DFT results

Within DFT-HSE06, MgCdGe2P4 (space group I-4) is found to have a κph(300 K) along a from HSE06 Boltzmann transport calculations of 14.91 W/mK, a BTE-calculated LTC along the b axis at 300 K using HSE06 of 14.91 W/mK, a κL along c at 300 K (HSE06, phonon BTE) of 14.13 W/mK, a Λ at κ_cum/κL = 0.5 (HSE06 phonon BTE, 300 K) of 323.8 nm, a HSE06-BTE average κ_lat at 300 K with no isotope scattering of 15.34 W/mK and a fractional four-phonon scattering rate Γ4/Γ_tot of heat-carrying phonons at 300 K from the HSE06 Boltzmann transport equation (BTE) of 8.0 %.
CuAu-ordered Ga2AsP was studied in DFT-HSE06, where its κph(300 K) along a from HSE06 Boltzmann transport calculations equals 48.52 W/mK, its BTE-calculated LTC along the b axis at 300 K using HSE06 equals 48.52 W/mK, its κL along c at 300 K (HSE06, phonon BTE) equals 41.25 W/mK, its Λ at κ_cum/κL = 0.5 (HSE06 phonon BTE, 300 K) equals 452.0 nm, its HSE06-BTE average κ_lat at 300 K with no isotope scattering equals 47.29 W/mK and its fractional four-phonon scattering rate Γ4/Γ_tot of heat-carrying phonons at 300 K from the HSE06 Boltzmann transport equation (BTE) equals 8.0 %. Experiment gives GaP0.5As0.5 (alloy, F-43m) a thermal conductivity of 0.14 W/(cm K) (polycrystal, 273 K, Te-, Se- or Si-doped, n = 2-4e18 cm-3).
Within DFT-HSE06, BaSr3Ti4O12 (space group I4mm, #107) is found to have a κph(300 K) along a from HSE06 Boltzmann transport calculations of 4.81 W/mK, a BTE-calculated LTC along the b axis at 300 K using HSE06 of 4.81 W/mK, a κL along c at 300 K (HSE06, phonon BTE) of 2.96 W/mK, a Λ at κ_cum/κL = 0.5 (HSE06 phonon BTE, 300 K) of 1.9 nm, a HSE06-BTE average κ_lat at 300 K with no isotope scattering of 4.20 W/mK and a fractional four-phonon scattering rate Γ4/Γ_tot of heat-carrying phonons at 300 K from the HSE06 Boltzmann transport equation (BTE) of 19.0 %.
ZnNi9O10 (space group P-1, #2) was studied in DFT-HSE06 (remark: without scattering by spins), where its κph(300 K) along a from HSE06 Boltzmann transport calculations equals 20.40 W/mK, its BTE-calculated LTC along the b axis at 300 K using HSE06 equals 21.31 W/mK, its κL along c at 300 K (HSE06, phonon BTE) equals 18.94 W/mK, its HSE06-BTE average κ_lat at 300 K with no isotope scattering equals 20.61 W/mK and its phonon thermal conductivity in the direction of highest conductivity at 300 K from HSE06 Boltzmann transport calculations equals 21.33 W/mK.
Within DFT-HSE06, Hg2GeSiP4 (space group I-4, #82) is found to have a κph(300 K) along a from HSE06 Boltzmann transport calculations of 3.89 W/mK, a BTE-calculated LTC along the b axis at 300 K using HSE06 of 3.89 W/mK, a κL along c at 300 K (HSE06, phonon BTE) of 3.14 W/mK, a Λ at κ_cum/κL = 0.5 (HSE06 phonon BTE, 300 K) of 152.2 nm, a HSE06-BTE average κ_lat at 300 K with no isotope scattering of 3.71 W/mK and a fractional four-phonon scattering rate Γ4/Γ_tot of heat-carrying phonons at 300 K from the HSE06 Boltzmann transport equation (BTE) of 23.7 %.
Within DFT-HSE06, Ag2CdO4 (space group I41/amd, #141) is found to have a κph(300 K) along a from HSE06 Boltzmann transport calculations of 22.52 W/mK, a BTE-calculated LTC along the b axis at 300 K using HSE06 of 22.52 W/mK, a κL along c at 300 K (HSE06, phonon BTE) of 2.49 W/mK, a Λ at κ_cum/κL = 0.5 (HSE06 phonon BTE, 300 K) of 41.3 nm, a HSE06-BTE average κ_lat at 300 K with no isotope scattering of 16.11 W/mK and a fractional four-phonon scattering rate Γ4/Γ_tot of heat-carrying phonons at 300 K from the HSE06 Boltzmann transport equation (BTE) of 10.0 %.